Computed values

Crystal  Space group  System  Method  Remark  Result
TiRh  Cmcm  (010) facet, 9.3 Å thin film  LDA (VWN)  -  D(E) averaged from about 0.2 eV below to about 0.2 eV above EF 0.815 states/eV per atom
V2Pd2C  R-3m  (10-11) surface, 4.9 Å film  DFT-PBEsol  -  D(E) averaged from about 0.2 eV below to about 0.2 eV above EF 0.991 states/eV per atom
ZrGa₂Al₃  -  (001)-oriented slab, approximately 12 Å thick, indexed in the ordered unit cell, with Ge on the outermost Al sites  HISS  -  D(E) averaged from about 0.2 eV below to about 0.2 eV above EF 0.333 states/eV per atom
VB₂  -  (101̄1)-oriented slab, approx. thickness 8 Å, Hf instead of the outermost V  mBEEF  -  D(E) averaged from about 0.2 eV below to about 0.2 eV above EF 0.312 states/eV per atom
Ta₃Mo  I4/mmm  (100) facet, 9.2 Å thin film  r²SCAN+SOC  -  D(E) averaged from about 0.2 eV below to about 0.2 eV above EF 1.052 states/eV per atom
Nb₄W₃  Cm  (010) facet, 8.0 Å thin film  EV93  -  D(E) averaged from about 0.2 eV below to about 0.2 eV above EF 0.996 states/eV per atom
ScPt₂Si  Cmcm  (110) facet, 3.4 Å thin film  mBEEF  doubtful  D(E) averaged from about 0.2 eV below to about 0.2 eV above EF 0.423 states/eV per atom
VCuAl  -  (001)-oriented slab, thickness: approx. 8 Å  DFT-r2SCAN  -  D(E) averaged from about 0.2 eV below to about 0.2 eV above EF 0.559 states/eV per atom
AlBiS2  R-3m  (11-20) surface, 8.7 Å film  rev-vdW-DF2  -  D(E) averaged from about 0.2 eV below to about 0.2 eV above EF 0.234 states/eV per atom
NiAgCu₂  R3̄m  (112̄0) facet, 7.9 Å thin film  DFT (LDA)  -  D(E) averaged from about 0.2 eV below to about 0.2 eV above EF 0.625 states/eV per atom; spin polarization near EF -23.73 %; max. atomic spin moment ms 0.385 Bohr magnetons
Ti3GaC  P4/mbm  (101) surface, 11.8 Å film  DFT-PBEsol  -  D(E) averaged from about 0.2 eV below to about 0.2 eV above EF 0.866 states/eV per atom
Cu₈In  I4/mmm  -  DFT-r2SCAN  -  D(E) averaged from about 0.2 eV below to about 0.2 eV above EF 0.304 states/eV per atom
Y₃Cu  P4/mmm  (110) facet, 12.2 Å thin film  DFT-PBEsol  -  D(E) averaged from about 0.2 eV below to about 0.2 eV above EF 1.483 states/eV per atom
TiRu₆Al₅  Cmmm  (010) facet, 6.3 Å thin film  DFT-PBEsol  -  D(E) averaged from about 0.2 eV below to about 0.2 eV above EF 0.947 states/eV per atom
MgCdSSe  P4/mmm  (110) facet, 13.6 Å thin film  DFT-PBEsol  -  D(E) averaged from about 0.2 eV below to about 0.2 eV above EF 0.069 states/eV per atom
TaFeGe  P6₃mc  -  DFT-r2SCAN  -  D(E) averaged from about 0.2 eV below to about 0.2 eV above EF 0.321 states/eV per atom; spin polarization near EF -26.30 %; max. atomic spin moment ms 1.870 Bohr magnetons